First-principles data

* BaHgSnSr (F-43m, #216): PBEsol bulk modulus 32 GPa
* Co2ScTi4Y (Pm, #6), at 2.5 GPa: PBEsol density of states within about 0.2 eV of the Fermi level 1.243 states/eV per atom
* Ca2NiO6Pd (R-3, #148), R-3 order with 0% unlike pairs: r²SCAN volume 11.9 Å³/atom
* Mn7Si (Fm-3m, #225): PET-OMat-S (machine-learned potential) lowest optical phonon at the zone centre (negative if imaginary) 130.4 cm⁻¹